r²SCAN predicts that IrO₂ (P4₂/mnm, No. 136) (rutile-type structure, in tension along [001], other stresses relaxed) (remark: run without spin, though a magnetic state lies lower at the highest stress) has a distance between the Ir-O neighbours that the load stretches most (at 0% tensile strain) of 1.994 Å, a distance between the Ir-O neighbours that the load stretches most (at 1% tensile strain) of 2.000 Å, a distance between the Ir-O neighbours that the load stretches most (at 2.5% tensile strain) of 2.011 Å, a distance between the Ir-O neighbours that the load stretches most (at 5% tensile strain) of 2.032 Å, a distance between the Ir-O neighbours that the load stretches most (at 7.5% tensile strain) of 2.056 Å and a distance between the Ir-O neighbours that the load stretches most (at 10% tensile strain) of 2.083 Å.